Crystal  Symmetry  Case  Functional  Theoretical largest Eg near the Fermi energy [eV]  Theoretical HOMO-LUMO energy gap ΔEHL [eV]
YNaPO₄F  C2/m, #12  calcium incorporated on the yttrium sublattice (CaY), 1 in 4  vdW-DF-cx  5.661  0.000